Simulation summary

At the HSE level, Ba6MgLi in No. 139 shows a theoretical band gap of 0.0 eV.